DFT results

| crystal | system | method | remark | energy of the molecule beside the bond before it reacts (relative to the free gas and the empty glass) [eV] |
|---|---|---|---|---|
| As2Se3 in the amorphous state | reaction Se-Se + H2O → Se-OH + H-Se of one molecule with one Se-Se bond, d(Se–Se) = 2.36 Å, site selected for a low-lying TS, attacked Se (1 Se + 1 As), leaving Se (1 Se + 1 As, at 99° to the bond) | r2SCAN+rVV10 | not checked against measurements; a learned potential made the glass | -0.22 |